{"compound": "cluster of 4 cobalt atoms on the otherwise adsorbate-free (110) face of rutile TiO2", "system": "lowest-lying isomer found, unreacted with the support", "method": "HSE06+D3(BJ)//r2SCAN+rVV10", "remark": "the same calculation in r2SCAN+rVV10 missed its lab check; includes a change of depth between the clusters; another search's cluster is lower in this method; the program warned about an electronic state; depends on the slab's thickness", "splitting energy into 2-atom + 2-atom adsorbed clusters [eV]": 0.72}